Computed values

With ωB97X-D3(BJ), we obtain for gaseous Ru(CO)3(PMe3)⁺ (doublet, cation of: tricarbonyl(trimethylphosphine)ruthenium) a Hirshfeld charge on Ru of 0.27 e, a lowest Hirshfeld charge on any carbonyl ligand of 0.08 e, a highest q_Hirshfeld among the carbonyl ligands of 0.09 e, a Hirshfeld charge on the trimethylphosphine ligand of 0.45 e, a Hirshfeld spin on Ru of 0.98 and a Hirshfeld-integrated spin density on each CO fragment of 0.00.
With ωB97X-D3(BJ), we obtain for gaseous RuO2F (name: fluorodioxoruthenium) a Hirshfeld charge on Ru of 0.78 e, a Hirshfeld charge on each O atom of -0.26 e, a Hirshfeld charge on F of -0.26 e, a Hirshfeld spin on Ru of 0.68, a Hirshfeld spin population per O atom of 0.11 and a Hirshfeld spin on F of 0.10.
Calculations on gaseous RuO2(OH)2⁺ (doublet, cation of: dihydroxodioxoruthenium) with ωB97X-D3(BJ) yield a Hirshfeld charge on Ru of 1.14 e, a lowest Hirshfeld charge of any monatomic O ligand on the Ru centre of -0.11 e, a most positive charge from Hirshfeld population analysis for a terminal oxygen attached to the ruthenium centre of -0.10 e, a partial charge per OH ligand by Hirshfeld partitioning of 0.04 e, a Hirshfeld spin on Ru of 0.38 and a lowest Hirshfeld spin on a single terminal O at the Ru centre of -0.04.
With ωB97X-D3(BJ), we obtain for gaseous RuOF4 (name: tetrafluorooxoruthenium) a Hirshfeld charge on Ru of 1.00 e, a Hirshfeld charge on O of -0.11 e and a Hirshfeld charge on each F atom of -0.22 e.
Calculations on gaseous RuCpEt(CO)2⁺ (doublet, cation of: dicarbonyl(cyclopentadienyl)(ethyl)ruthenium) with ωB97X-D3(BJ) yield a Hirshfeld charge on Ru of 0.43 e, a Hirshfeld partial charge on the cyclopentadienyl (Cp) ligand of 0.32 e, a Hirshfeld (stockholder) charge of the coordinated ethyl group of 0.02 e, a net Hirshfeld charge of each carbonyl (CO) ligand of 0.11 e, a Hirshfeld spin on Ru of 0.61 and a Hirshfeld spin on Cp of 0.17.
With ωB97X-D3(BJ), we obtain for gaseous Ru(PH3) (name: (phosphine)ruthenium) (remark: a species has a lower, rearranged form) a Hirshfeld charge on Ru of -0.01 e, a Hirshfeld charge of the phosphine ligand of 0.01 e, a Hirshfeld spin on Ru of 2.02 and a Hirshfeld spin population of the coordinated phosphine of -0.01.
With ωB97X-D3(BJ), we obtain for gaseous Ru(dmpd)2 (name: bis(2,4-dimethylpentadienyl)ruthenium) a Hirshfeld charge on Ru of 0.38 e and a Hirshfeld charge on each 2,4-dimethylpentadienyl ligand of -0.19 e.
Calculations on gaseous Ru(allyl)I(CO) (name: (allyl)(carbonyl)iodoruthenium) with ωB97X-D3(BJ) yield a Hirshfeld charge on Ru of 0.34 e, a stockholder (Hirshfeld) charge of the coordinated allyl of -0.02 e, a Hirshfeld charge on I of -0.25 e and a Hirshfeld charge on the CO ligand of -0.07 e.
Calculations on gaseous Ru(CO)4(PF3) (name: tetracarbonyl(trifluorophosphine)ruthenium) with ωB97X-D3(BJ) yield a Hirshfeld charge on Ru of 0.11 e, a lowest Hirshfeld charge on any carbonyl ligand of -0.06 e, a highest q_Hirshfeld among the carbonyl ligands of 0.01 e and a Hirshfeld partial charge on PF₃ of -0.04 e.
Calculations on gaseous Ru(cod)(CO)⁺ (doublet, cation of: carbonyl(1,5-cyclooctadiene)ruthenium) with ωB97X-D3(BJ) yield a Hirshfeld charge on Ru of 0.51 e, a Hirshfeld charge on the 1,5-cyclooctadiene ligand of 0.41 e, a Hirshfeld charge on the CO ligand of 0.08 e, a Hirshfeld spin on Ru of 0.98, a Hirshfeld spin population on the 1,5-cyclooctadiene ligand of 0.02 and a Hirshfeld fragment spin population ρ_spin of the carbonyl ligand of -0.01.
Calculations on gaseous RuH⁻ (triplet, anion of: ruthenium monohydride) with ωB97X-D3(BJ) yield a Hirshfeld charge on Ru of -0.77 e, a Hirshfeld charge on H of -0.23 e, a Hirshfeld spin on Ru of 2.01 and a Hirshfeld spin on H of -0.01.
Calculations on gaseous RuO3 (name: ruthenium trioxide) with ωB97X-D3(BJ) yield a Hirshfeld charge on Ru of 0.79 e and a Hirshfeld charge on each O atom of -0.26 e.
With ωB97X-D3(BJ), we obtain for gaseous RuH(PF3)⁻ (triplet, anion of: hydrido(trifluorophosphine)ruthenium) a Hirshfeld charge on Ru of -0.23 e, a Hirshfeld charge on H of -0.30 e, a Hirshfeld partial charge on PF₃ of -0.47 e, a Hirshfeld spin on Ru of 2.09, a Hirshfeld spin on H of 0.00 and a Hirshfeld spin population on the trifluorophosphine ligand of -0.10.
With ωB97X-D3(BJ), we obtain for gaseous RuMeF3⁻ (quartet, anion of: trifluoro(methyl)ruthenium) a Hirshfeld charge on Ru of 0.47 e, a net Hirshfeld charge on the Me ligand of -0.30 e, a least positive Hirshfeld charge at a single F center of -0.44 e, a most positive fluorine Hirshfeld atomic charge of -0.37 e, a Hirshfeld spin on Ru of 2.56 and a spin population on the CH₃ ligand from Hirshfeld analysis of 0.05.
Calculations on gaseous RuF2Cl (name: chlorodifluororuthenium) with ωB97X-D3(BJ) yield a Hirshfeld charge on Ru of 0.76 e, a Hirshfeld charge on each F atom of -0.28 e, a Hirshfeld charge on Cl of -0.20 e, a Hirshfeld spin on Ru of 2.53, a Hirshfeld spin population per F atom of 0.19 and a Hirshfeld spin on Cl of 0.09.
Calculations on gaseous RuMe⁻ (triplet, anion of: methylruthenium) with ωB97X-D3(BJ) yield a Hirshfeld charge on Ru of -0.58 e, a net Hirshfeld charge on the Me ligand of -0.42 e, a Hirshfeld spin on Ru of 1.98 and a spin population on the CH₃ ligand from Hirshfeld analysis of 0.02.
Calculations on gaseous Ru(CO)3(NH3) (name: amminetricarbonylruthenium) with ωB97X-D3(BJ) yield a Hirshfeld charge on Ru of 0.13 e, a lowest Hirshfeld charge on any carbonyl ligand of -0.14 e, a highest q_Hirshfeld among the carbonyl ligands of -0.11 e and a Hirshfeld charge on the NH3 ligand of 0.26 e.
With ωB97X-D3(BJ), we obtain for gaseous RuHCl2⁺ (triplet, cation of: dichlorohydridoruthenium) a Hirshfeld charge on Ru of 0.76 e, a Hirshfeld charge on H of 0.04 e, a Hirshfeld charge on each Cl atom of 0.10 e, a Hirshfeld spin on Ru of 1.50, a Hirshfeld spin on H of -0.02 and a Hirshfeld spin population per Cl atom of 0.26.
Calculations on gaseous Ru(OAc) (name: (acetato)ruthenium) with ωB97X-D3(BJ) yield a Hirshfeld charge on Ru of 0.41 e, a Hirshfeld charge on the acetato ligand of -0.41 e, a Hirshfeld spin on Ru of 2.85 and a Hirshfeld spin population on the acetato ligand of 0.15.
With ωB97X-D3(BJ), we obtain for gaseous Ru(Me-amd)(CO)2 (name: dicarbonyl(N,N'-dimethylacetamidinato)ruthenium) a Hirshfeld charge on Ru of 0.36 e, a Hirshfeld charge on the N,N'-dimethylacetamidinato ligand of -0.16 e, a net Hirshfeld charge of each carbonyl (CO) ligand of -0.10 e, a Hirshfeld spin on Ru of 0.99, a Hirshfeld spin population on the N,N'-dimethylacetamidinato ligand of 0.02 and a Hirshfeld-integrated spin density on each CO fragment of -0.01.
Calculations on gaseous RuCl2(OH)⁻ (quintet, anion of: dichloro(hydroxo)ruthenium) with ωB97X-D3(BJ) yield a Hirshfeld charge on Ru of 0.31 e, a least positive Hirshfeld charge at a single Cl center of -0.47 e, a most positive chlorine Hirshfeld atomic charge of -0.46 e, a Hirshfeld partial charge of the OH fragment of -0.38 e, a Hirshfeld spin on Ru of 3.32 and a least positive Hirshfeld spin population of any chlorine atom of 0.21.
With ωB97X-D3(BJ), we obtain for gaseous Ru(CNMe) (name: (methyl isocyanide)ruthenium) a Hirshfeld charge on Ru of 0.09 e, a Hirshfeld charge on the methyl isocyanide ligand of -0.09 e, a Hirshfeld spin on Ru of 1.99 and a Hirshfeld spin population on the methyl isocyanide ligand of 0.01.
With ωB97X-D3(BJ), we obtain for gaseous Ru(PMe3) (name: (trimethylphosphine)ruthenium) a Hirshfeld charge on Ru of -0.09 e, a Hirshfeld charge on the trimethylphosphine ligand of 0.09 e, a Hirshfeld spin on Ru of 2.01 and a PMe3 Hirshfeld spin population of -0.01.
Calculations on gaseous Ru(allyl)Br(CO)3⁻ (doublet, rearranged, anion of: (allyl)bromotricarbonylruthenium) with ωB97X-D3(BJ) yield a Hirshfeld charge on Ru of 0.25 e, a Hirshfeld charge on Br of -0.42 e, a Hirshfeld spin on Ru of 0.56 and a Hirshfeld spin on Br of 0.06.